DFT results

An O atom (bonded to 2 Ga and 1 Zn; 2.77 Å from the defect) at an O vacancy holding one H (charge +1; as H on metal; the missing O was bonded to 3 In and 1 Zn; nearest metals Zn at 2.0 Å, In at 2.0 Å, In at 2.7 Å, In at 3.1 Å and Ga at 3.3 Å) in amorphous phase of InGaZnO4 (3 K/ps quench) was studied in r²SCAN (remark: not checked against measurements; a learned potential made the glass; without the cell's charged background, about 0.2 eV higher per unit of positive charge; with the core hole its sign may differ), where its initial-state O 1s binding-energy shift (relative to its element's mean in the defect-free film) equals 0.09 eV and its initial-state O 1s binding-energy shift (relative to the same atom without the defect) equals 0.07 eV.